## AlBNAs in #160, +0.8% (10-10) biaxial strain
PET-OMAD-S (machine-learned potential) results
volume: 13 Å³/atom

## VMoN2 in #44
PET-OMat-S (machine-learned potential) results
shear modulus (Hill average): 208.3 GPa
Young's modulus (Hill average): 523.2 GPa
Poisson's ratio (Hill average): 0.256
longitudinal speed of sound in a polycrystal: 9.069 km/s
transverse speed of sound in a polycrystal: 5.194 km/s
elastic Debye temperature: 813.9 K